Tc<sub>2</sub>ThSi<sub>2</sub> (space group I4/mmm), neutral technetium-site vacancy, 25-atom supercell, +1.6% in-plane biaxial strain, (001)-oriented in the ordered crystal's frame, pure-element reservoirs; PBEsol; defect formation energy: 1.84 eV
MgTiO<sub>3</sub> (magnesium titanium trioxide), two-dimensional structure; PBE; ionization potential: 5.16 eV
Ag<sub>3</sub>CaLi<sub>2</sub> (space group P-3m1); PBE; density: 5.178 g/cm³; mean distance to the nearest neighbour: 2.767 Å; lattice constant a: 4.611 Å; lattice constant c: 6.576 Å; mean distance from Li to its 8 nearest neighbours: 2.852 Å; mean distance from Ca to its 8 nearest neighbours: 3.210 Å
hcp copper(0001), 8.2 Å thick film; PBEsol; work function: 4.91 eV [measured: Cu (Fm-3m): work function 4.47 eV (mean of several measurements)]
VGaC2 (space group P63mc, hexagonal); PET-MAD-S 1.6 (machine-learned potential); shear modulus (Hill average): 70.34 GPa; Young's modulus (Hill average): 185.7 GPa; elastic constant C11: 290.7 GPa; elastic constant C12: 136.2 GPa; elastic constant C13: 112.4 GPa; elastic constant C33: 253.6 GPa
TiTaSi4 (space group P2/c), (001) surface, 8.3 Å film; PBE; surface energy: 2.42 J/m²
marcasite-type iron diselenide, neutral selenium interstitial, Se-rich case, periodic cell with 24 atoms; PBE (remark: doubtful); defect formation energy: 5.11 eV
Zn<sub>6</sub>CdMgO<sub>8</sub> (space group Pm); r²SCAN; energy of formation: -1.74 eV per atom